Simulation summary

DD-r²SCAN predicts that a F_O-Lu_Hf pair in monoclinic HfO2 (3-fold Hf-coordinated O site, mean distance 2.08 Å, total magnetic moment 1 μB for q = +1 and 0 μB for q = 0) (remark: the host also self-traps holes; such values missed their lab check) has a vertical photoionization energy (hole release from charge +1) of 2.11 eV. HISS predicts that Va_Ti in anatase (TiO2) (spin state with total moment 1 μB for defect charge -1 and 0 μB for defect charge -2, metastable form of the defect at charge -2) (remark: one charge is never the lowest (negative U); such values missed their lab check) has a vertical photoionization energy (electron release from charge -2) of 3.28 eV. HSE06 gives Sn_Zr in monoclinic ZrO2 (spin magnetic moments of 0 and 1 μB in charge states 0 and -1, respectively) (remark: one charge is never the lowest (negative U); such energies were too low in their lab check) a vertical photoionization energy (electron release from charge -1) of 1.95 eV. DD-r²SCAN gives Si_Hf in HfZrO4 (Pc) (spin magnetic moments of 1 and 0 μB in charge states -1 and -2, respectively) (remark: a lower electronic state was found; such values missed their lab check) a vertical photoionization energy (electron release from charge -2) of 2.20 eV.